Calculated properties

monoclinic Nb24As17S10 (space group Cm) by r²SCAN -> net magnetization 0.00 Bohr magnetons per atom
monoclinic LiZn6Al17Te32 (space group P2) by HSE -> net magnetization 0.00 Bohr magnetons per atom